First-principles data

We ran transition-state theory on rev-vdW-DF2//r2SCAN+rVV10 on bis(cyclopentadienyl)dimethylhafnium adsorbed on a full inhibitor layer of 3-hexyne (bound by hexyne → C6H9* + ½ H2; 2.7 per nm²), less one molecule per cell, on bare Cu(111) (1.48 nm² cell, gas at 10 Pa) (remark: not checked against measurements; with estimated vibrations) and found that its lg θ$_{eq}$ for molecular adsorption at 250 °C, with no reactions considered is -6.5.

We ran HSE06-D3(BJ)//r2SCAN+rVV10 on HfCl4 adsorbed on a full inhibitor layer of 1-hexyne (bound by BuCCH + OH* → C6H9* + H2O; 5.0 per nm²), less one molecule per cell, on amorphous HfO2 with 6.7 OH per nm² (1.19 nm² cell) (remark: not checked against measurements; it binds more strongly between the inhibitors; one patch of a glass that a learned potential made) and found that its adsorption energy for molecular (undissociated) adsorption, negative if favorable is -0.69 eV.

When the reaction [C12H28NSi]* + MoCl5 → Cl* + [C12H28NSi]MoCl4* at a full inhibitor layer of (dimethylamino)dimethyl(octyl)silane (bound by SiMe2(nOct)(NMe2) → SiC12H28N* + ½ H2; 2.6 per nm²) on clean Mo(110) surface (1.54 nm² supercell, gas pressure 10 Pa) is calculated with transition-state theory on optB88-vdW//r2SCAN+rVV10 (remark: not checked against measurements; each molecule is taken to wait as the bound ion; from a constrained structure, not a true saddle; the adsorbed precursor is ionized, so this holds only at about one per cell; the product can fall back, so it assumes a further step that takes 1 s; the top may be a constrained point on the way into the layer; with estimated vibrations), the common logarithm of the net per-site reaction rate in s⁻¹ at 250 °C, competition from other reactions ignored is -9.3, the common logarithm of the net per-site reaction rate in s⁻¹ at 400 °C, competition from other reactions ignored is -7.5 and the common logarithm of the net per-site reaction rate in s⁻¹ at 550 °C, competition from other reactions ignored is -6.4.

When the reaction O-H* + Ru(tmm)(CO)3 → O-Ru(CO)3(tmm·H)* (Ru(tmm)(CO)3 = tricarbonyl(trimethylenemethane)ruthenium) at a full inhibitor layer of bis(dimethylamino)dimethylsilane (bound by SiMe2(NMe2)2 + H* → SiC4H12N* + C2H7N; 2.0 per nm²) on amorphous MoO$_3$ with 4.1 OH/nm² (model of the native oxide on Mo) (1.46 nm² supercell, gas pressure 10 Pa) is calculated with transition-state theory on optB88-vdW//r2SCAN+rVV10 (remark: not checked against measurements; a structure isn't fully relaxed; from a constrained structure, not a true saddle; one patch of a glass that a learned potential made; the product can fall back, so it assumes a further step that takes 1 s; with estimated vibrations), the common logarithm of the net per-site reaction rate in s⁻¹ at 150 °C, competition from other reactions ignored is -11.4, the common logarithm of the net per-site reaction rate in s⁻¹ at 250 °C, competition from other reactions ignored is -11.7 and the common logarithm of the net per-site reaction rate in s⁻¹ at 350 °C, competition from other reactions ignored is -12.0.

When the reaction [C4H9S]* + Hf(NMe2)4 → NMe2* + [C4H9S]Hf(NMe2)3 (Hf(NMe2)4 = tetrakis(dimethylamido)hafnium) at a full inhibitor layer of butanethiol (bound by BuSH → C4H9S* + ½ H2; 5.3 per nm²) on W(110), with half a layer of O in threefold hollows (2×1) (1.70 nm² cell, gas at 10 Pa) is calculated with transition-state theory on r2SCAN+rVV10 (remark: not checked against measurements; an inhibitor lifts off the surface, over an unknown barrier; from a constrained structure, not a true saddle; with estimated vibrations), the log10 of the pre-exponential factor for the reaction from the adsorbed state in s⁻¹ at 250 °C is 8.1 and the lg(k/s⁻¹) for the reaction starting from the adsorbed state, 250 °C is -51.8.

We ran transition-state theory on rev-vdW-DF2//r2SCAN+rVV10 on the reaction O-H* + Cu(hfac)2 → O-Cu(hfac)* + Hhfac (Cu(hfac)2 = bis(hexafluoroacetylacetonato)copper) at a full inhibitor layer of (dimethylamino)trimethylsilane (bound by SiMe3(NMe2) + H* → SiC3H9* + C2H7N; 2.8 per nm²), less one molecule per cell, on a-SiO$_2$ with a surface OH coverage of 4.1 per nm² (1.45 nm² supercell, gas pressure 10 Pa) (remark: not checked against measurements; an unconfirmed saddle; one patch of a glass that a learned potential made; the slab has a lower form; with estimated vibrations) and found that its common logarithm of the net per-site reaction rate in s⁻¹ at 150 °C, competition from other reactions ignored is -9.0, its common logarithm of the net per-site reaction rate in s⁻¹ at 250 °C, competition from other reactions ignored is -7.8 and its common logarithm of the net per-site reaction rate in s⁻¹ at 350 °C, competition from other reactions ignored is -6.9.

When the reaction [C5H7O2]* + Ru(C6H6)(chd) → [C5H7O2]Ru(C6H6)* + chd (Ru(C6H6)(chd) = (benzene)(1,3-cyclohexadiene)ruthenium) at a full inhibitor layer of acetylacetone (enol) (bound by Hacac + NH2* → C5H7O2* + NH3; 3.4 per nm²) on amorphous Si$_3$N$_4$ surface with 4.3 NH$_2$ nm⁻² and 4.3 NH nm⁻² (1.16 nm² supercell, gas pressure 10 Pa) is calculated with transition-state theory on HSE06-D3(BJ)//r2SCAN+rVV10 (remark: not checked against measurements; from a constrained structure, not a true saddle; its edge-sharing tetrahedra may be unusually reactive; one patch of a glass that a learned potential made; the products lie above the transition state; the slab has a lower form; with estimated vibrations), the common logarithm of the net per-site reaction rate in s⁻¹ at 150 °C, competition from other reactions ignored is -30.6, the common logarithm of the net per-site reaction rate in s⁻¹ at 250 °C, competition from other reactions ignored is -24.3 and the common logarithm of the net per-site reaction rate in s⁻¹ at 350 °C, competition from other reactions ignored is -20.3.

We ran r2SCAN+rVV10 on Mo(CO)6 adsorbed on a full inhibitor layer of octylphosphonic acid (bound by OctPO3H2 → PC8H18O3* + ½ H2; 5.0 per nm²), less one molecule per cell, on TiN(100) (clean surface) (1.78 nm² surface unit cell) and found that its shortest oxygen–hydrogen distance, from the molecule to an inhibitor is 2.61 angstrom, its z-position of the precursor Mo relative to the top heavy atom of the undisturbed layer is 1.9 angstrom and its sum of the Bader net atomic charges over the adsorbed molecule is -0.03 e.

We ran r2SCAN+rVV10 on H2 adsorbed on a-TiO$_2$ (4.1 OH nm⁻²) with adsorbed Mo(C$_6$H$_6$) formed from Mo(C$_6$H$_6$)$_2$ by release of C$_6$H$_6$ (1.46 nm² surface unit cell) (remark: not checked against measurements; one patch of a glass that a learned potential made; the precursor's own reaction is doubtful) and found that its adsorption energy for molecular (undissociated) adsorption, negative if favorable is -0.49 eV.

When bis(cyclopentadienyl)ruthenium adsorbed on NH$_2$/OH/NH-terminated amorphous Si$_2$N$_2$O (1.7, 3.4 and 3.4 groups/nm², respectively) (1.18 nm² supercell, gas pressure 10 Pa) is calculated with transition-state theory on optB88-vdW//r2SCAN+rVV10 (remark: not checked against measurements; one patch of a glass that a learned potential made; the slab has a lower form), the lg θ$_{eq}$ for molecular adsorption at 250 °C, with no reactions considered is -4.9.

When the reaction Si-H* + Ru(dmbd)(CO)3 → Si-Ru(CO)3(dmbd·H)* (Ru(dmbd)(CO)3 = tricarbonyl(2,3-dimethylbutadiene)ruthenium) on Si(110), with one H on each top Si atom (1.25 nm² cell) is calculated with r2SCAN+rVV10, the length of the new H-C bond in the product is 1.14 angstrom and the length of the new Ru-Si bond in the product is 2.64 angstrom.

When the reaction Ru(tmm)(CO)3 → Ru(tmm)(CO)2* + CO* (Ru(tmm)(CO)3 = tricarbonyl(trimethylenemethane)ruthenium) at a full inhibitor layer of pinacolborane (bound by HBpin → BC6H12O2* + ½ H2; 2.5 per nm²) on clean Ru(0001) surface (1.57 nm² surface unit cell) is calculated with rev-vdW-DF2//r2SCAN+rVV10 (remark: not checked against measurements; the inhibitors move aside, over an unknown barrier; the top may be a constrained point on the way into the layer), the ΔE‡ relative to the separated reactants is 3.03 eV and the TS energy on the inhibited surface relative to that on the uninhibited surface, each at its best site is 6.37 eV.